{"formula": "ordered Hf0.25Zr0.25Ti0.5O2", "sg": "C222", "case": "+2% biaxial strain in the (100) plane, other dimensions held", "xc": "CHGNet 0.3.0 (machine-learned potential)", "strain energy Es [meV atom⁻¹]": 11.04, "half-trace of the in-plane stress tensor (compression negative) [GPa]": 6.551}
{"formula": "silica", "sg": "P3121", "case": "+3.6% biaxial strain in the (0001) plane, other dimensions held", "xc": "DFT-LDA", "strain energy Es [meV atom⁻¹]": 6.293, "half-trace of the in-plane stress tensor (compression negative) [GPa]": 2.554}
{"formula": "cubic strontium titanate", "case": "+1.5% uniaxial strain along [111], other dimensions held", "xc": "HSE06 hybrid DFT", "remark": "doubtful: it includes the strain energy of another functional's geometry", "strain energy Es [meV atom⁻¹]": -3.895}
{"formula": "Ba3CdF8", "sg": "Pm", "case": "+2.4% uniaxial strain along [100]", "xc": "DFT (PBE)", "strain energy Es [meV atom⁻¹]": 1.634, "axial stress under uniaxial loading (tensile positive) [GPa]": 1.166}
{"formula": "α-rhombohedral boron", "case": "-3% uniaxial strain along [1-100]", "xc": "DFT (PBEsol)", "strain energy Es [meV atom⁻¹]": 9.032, "axial stress under uniaxial loading (tensile positive) [GPa]": -13.16}
{"formula": "wurtzite InP", "sg": "P63mc", "case": "-1.6% uniaxial strain along [1-100]", "xc": "DFT (PBE)", "strain energy Es [meV atom⁻¹]": 1.771, "axial stress under uniaxial loading (tensile positive) [GPa]": -1.322}
{"formula": "NbO4V", "sg": "Cmmm", "case": "-1% biaxial strain in the (100) plane", "xc": "MACE-MPA-0 (machine-learned potential)", "strain energy Es [meV atom⁻¹]": 2.928, "half-trace of the in-plane stress tensor (compression negative) [GPa]": -4.109}
{"formula": "Ge2Si4W3", "sg": "Cm", "case": "+1.5% biaxial strain in the (100) plane", "xc": "DFT-LDA", "strain energy Es [meV atom⁻¹]": 9.475, "half-trace of the in-plane stress tensor (compression negative) [GPa]": 7.724}